Simulation summary

- indium sulfide (Cm, monoclinic): r²SCAN+rVV10 electron mass within layers 0.40 m_e, electron density of states mass 0.81 m_e, effective density of conduction states at 300 K 1.8e+19 per cm³, distance to the next conduction band 2.19 eV, hole mass 0.88 m_e, hole mass within layers 2.7 m_e
- C8H6O6Pb (P-1, triclinic): r²SCAN+rVV10 electron mass within layers 5.5 m_e, electron density of states mass 5.9 m_e, effective density of conduction states at 300 K 3.6e+20 per cm³, distance to the next conduction band 0.34 eV, hole mass 9.9 m_e, hole mass within layers 10 m_e
- NpSe2Br2 (C2/m, monoclinic): r²SCAN+rVV10 electron mass within layers 7.9 m_e, electron density of states mass 6.3 m_e, effective density of conduction states at 300 K 4e+20 per cm³, distance to the next conduction band of its spin 0.01 eV, hole mass 6.1 m_e, hole mass within layers 8.0 m_e
- AgW2O2F9 (P2/c): r²SCAN+rVV10 electron mass within layers 9.2 m_e, electron density of states mass 12 m_e, effective density of conduction states at 300 K 1.1e+21 per cm³, distance to the next conduction band 0.00 eV, hole mass 43 m_e, hole mass within layers 29 m_e
- AgAu2PS4 (I222, orthorhombic): r²SCAN+rVV10 electron mass within layers 0.55 m_e, electron density of states mass 1.1 m_e, effective density of conduction states at 300 K 3e+19 per cm³, distance to the next conduction band 0.84 eV, hole mass 0.48 m_e, hole mass within layers 0.43 m_e
- SnTeS4 (C2/m, monoclinic): r²SCAN+rVV10 electron mass within layers 0.40 m_e, electron density of states mass 0.91 m_e, effective density of conduction states at 300 K 2.2e+19 per cm³, distance to the next conduction band 0.97 eV, hole mass 0.69 m_e, hole mass within layers 0.57 m_e
- ZrSn2F8 (C2/m): r²SCAN+rVV10 electron mass within layers 1.5 m_e, electron density of states mass 3.1 m_e, effective density of conduction states at 300 K 1.4e+20 per cm³, distance to the next conduction band 0.14 eV, hole mass 1.8 m_e, hole mass within layers 1.4 m_e
- Ga2CrS4 (P-1): r²SCAN+rVV10 electron mass within layers 0.31 m_e, electron density of states mass 0.58 m_e, effective density of conduction states at 300 K 1.1e+19 per cm³, distance to the next conduction band of its spin 0.17 eV, hole mass 3.3 m_e, hole mass within layers 2.6 m_e
- InNbOCl4 (C2, monoclinic): r²SCAN+rVV10 electron mass within layers 0.89 m_e, electron density of states mass 3.5 m_e, effective density of conduction states at 300 K 1.6e+20 per cm³, distance to the next conduction band 2.01 eV, hole mass 0.81 m_e, hole mass within layers 0.58 m_e
- C5H5Ag2Cl2NS (P21/c, monoclinic): r²SCAN+rVV10 electron mass within layers 5.5 m_e, electron density of states mass 5.3 m_e, effective density of conduction states at 300 K 3.1e+20 per cm³, distance to the next conduction band 0.00 eV, hole mass 11 m_e, hole mass within layers 9.0 m_e
- ZnMn5Cl12 (C2/m, monoclinic): r²SCAN+U+rVV10 electron mass within layers 1.1 m_e, electron density of states mass 2.5 m_e, effective density of conduction states at 300 K 9.9e+19 per cm³, distance to the next conduction band of its spin 0.33 eV, distance to the conduction bottom of the other spin 0.07 eV, hole mass 2.8 m_e
- Tl2TcBr2F4 (C2/m, monoclinic): r²SCAN+rVV10 electron mass within layers 5.3 m_e, electron density of states mass 2.6 m_e, effective density of conduction states at 300 K 1.1e+20 per cm³, distance to the next conduction band of its spin 0.02 eV, hole mass 3.9 m_e, hole mass within layers 2.9 m_e
- AlS (C2/m): r²SCAN+rVV10 electron mass within layers 0.92 m_e, electron density of states mass 2.1 m_e, effective density of conduction states at 300 K 7.4e+19 per cm³, distance to the next conduction band 0.21 eV, hole mass 1.3 m_e, hole mass within layers 1.9 m_e
- Tl2GeO3 (Cmc21): r²SCAN+rVV10 electron mass within layers 0.47 m_e, electron density of states mass 0.40 m_e, effective density of conduction states at 300 K 6.4e+18 per cm³, distance to the next conduction band 0.38 eV, hole mass 1.6 m_e, hole mass within layers 1.8 m_e
- ScVTe2O8 (P21/c, monoclinic): r²SCAN+rVV10 electron mass within layers 4.0 m_e, electron density of states mass 3.0 m_e, effective density of conduction states at 300 K 1.3e+20 per cm³, distance to the next conduction band 0.00 eV, hole mass 7.9 m_e, hole mass within layers 9.5 m_e
- SrMg5Br12 (C2/m, monoclinic): r²SCAN+rVV10 electron mass within layers 0.29 m_e, electron density of states mass 0.31 m_e, effective density of conduction states at 300 K 4.4e+18 per cm³, distance to the next conduction band 0.97 eV, hole mass 1.3 m_e, hole mass within layers 4.0 m_e